DFT results

* GaMg6Zn (No. 139): GGA-PBEsol volume 20 Å³/atom
* Li3Lu2ScTe6 (No. 162): GGA-PBEsol bulk modulus 37 GPa
* N4NbO4Ta3 (No. 8): AM05 (remark: doubtful) harmonic mean of the directional hole effective masses 1.107 mₑ
* Br4Cu2Fe (No. 121): HSE06 hybrid DFT calculated band gap E_g 2.8 eV
* CrIrTa2 (No. 123): HSE06 hybrid DFT volume 15 Å³/atom
* Al4GaPSb4 (No. 160), +2% biaxial strain in the (0001) plane: GGA-PBEsol minimum optical phonon frequency ω_min at the Γ point (imaginary modes negative) 36.37 cm-1
* Se4VZr (No. 12): r2SCAN+rVV10 density of electronic states g(E) within roughly 0.2 eV on either side of the Fermi level 0.344 states/eV per atom, spin polarisation in the vicinity of the Fermi level 62.96 %, largest single-site spin moment (m_max) 1.449 μ_B
* BaIn2O6Pb (No. 148): HSE06 hybrid DFT volume 17 Å³/atom
* AlGa3Se4Te2 (No. 8): r2SCAN meta-GGA heat of formation -0.6 eV/atom
* AgBaGa3 (No. 107): r2SCAN meta-GGA a-axis length 4.537 angstrom, lattice parameter c 11.17 angstrom, theoretical density 6.560 g/cm³, mean nearest-neighbor separation 2.838 angstrom, shortest bond length from Ag to its first coordination sphere 2.677 angstrom, longest center-to-vertex distance in the Ag coordination polyhedron 2.715 angstrom
* AuIn3Ti4 (No. 123), on the lattice of Zr4AuIn3: r2SCAN meta-GGA mean nearest-neighbor separation 3.058 angstrom, average nearest-neighbor distance at the 12-coordinate Ti site 3.113 angstrom
* CuTiZr (No. 129): r2SCAN meta-GGA ρλ along the c-axis 23.43 10⁻¹⁶ Ω m²
* Al2CaO4 (No. 11), -0.8% biaxial strain in the (001) plane: HSE06 hybrid DFT (remark: without LO-TO splitting) highest-frequency Γ mode without LO–TO splitting 775 cm-1
* MgRuPdIn (F-43m): r2SCAN meta-GGA minimum optical phonon frequency ω_min at the Γ point (imaginary modes negative) 158.3 cm-1
* Nb6IrAl (Pm-3), on the lattice of W6IrAl: GGA-PBEsol e-ph coupling constant 0.735, mean free path l_e of conduction electrons at 300 K 2.550 nm
* CoGe2Hf2Zn (No. 156): MACE-MPA-0 (machine-learned potential) volume 16 Å³/atom
* CoCu10Ni (No. 139): r2SCAN meta-GGA theoretical density 9.178 g/cm³, mean nearest-neighbor separation 2.506 angstrom, a-axis length 3.543 angstrom, lattice parameter c 21.70 angstrom, average nearest-neighbor distance at the 12-coordinate Cu site 2.524 angstrom
* BiO5Ta (No. 15): HSE06 hybrid DFT calculated lowest direct band-gap energy E_dir 2.702 eV
* Cd4ZnSTe4 (R3m): Stillinger-Weber (force field) minimum optical phonon frequency ω_min at the Γ point (imaginary modes negative) 31.41 cm-1
* SiTiZr (No. 189): DFT-LDA (remark: doubtful: it includes the strain energy of another functional's geometry) heat of formation -0.8 eV/atom
* Ge3SiC4 (Pm): GFN1-xTB (tight binding) (remark: doubtful: it relaxed to a cell whose proportions differ from the given one's by over 8%) volume 13 Å³/atom
* HfS2Se2Te (No. 2): rVV10 (remark: doubtful) effective mass of electrons 0.14 mₑ
* Mo2Ti3 (No. 166): MACE-MPA-0 (machine-learned potential) elastic stiffness c44 49.11 GPa, Hill-averaged Poisson ratio 0.346, polycrystalline longitudinal sound velocity 5.592 km/s, speed of sound (shear waves, polycrystal) 2.716 km/s, Debye temperature derived from elastic moduli 359.2 K [expt.: Ti0.6Mo0.4 (alloy, bcc (β), Im-3m): Debye temperature = 365 K (calorimetric, low-temperature specific heat)]
* CaSeTe3Zn3 (No. 160): r2SCAN meta-GGA (remark: without LO-TO splitting) highest-frequency Γ mode without LO–TO splitting 233 cm-1